Calculated properties

In5GaAs2Sb4 (space group Pm), neutral In vacancy (site 2 of 5), 24-atom cell by HSE06 hybrid DFT => DOS near E_F (about ±0.4 eV) 0.360 states/eV per atom
CoI₃ (space group C2/m, #12), Te_I center (site 1 of 2), 1 of 24 replaced by rVV10 => total magnetic moment per cell 1 Bohr magnetons, maximum site-projected spin moment 0.235 Bohr magnetons